Computed values

## Cl6PbSi (C2), uniaxial [100] strain of -1.2%
PBE+D3(BJ) results
hole effective mass mh* harmonically averaged over directions: 2.391 m_e
ΔE vs. the undeformed cell: 0.253 meV per atom
σ (uniaxial, tension positive): -0.188 GPa

## ordered Si1.5Ge1.5N4 (Pm), -1.2% isotropic strain within the (001) plane
DFT (PBE) results
remark: doubtful
hole effective mass mh* harmonically averaged over directions: 1.562 m_e
ΔE vs. the undeformed cell: 4.339 meV per atom